Calculated properties

With GGA-PBEsol, we obtain for the (001) facet of η-AuSn₄ (Ccce) (13.1 Å slab) a calculated electronic band gap of 0.00 eV.

Calculations on MnZnS₂ (P4/mmm) with r²SCAN yield a density of states within about 0.2 eV of the Fermi energy of 0.192 states/eV per atom, an average electron speed at the Fermi level of 6.177 10⁵ m/s, a spin polarization near the Fermi level of 27.65 % and a largest on-site spin moment of 4.143 μ_B.

Calculations on a sheet of BC15 (close pair) with HSE06+D3(BJ) yield a conduction band minimum below the vacuum level of 4.97 eV.

Calculations on the (100) facet of tetragonal hafnia (5.3 Å slab) with LAK yield a conduction band minimum below the vacuum level of 2.00 eV. When HfO2 (phase not stated) is measured, the electron affinity is 2.5 eV.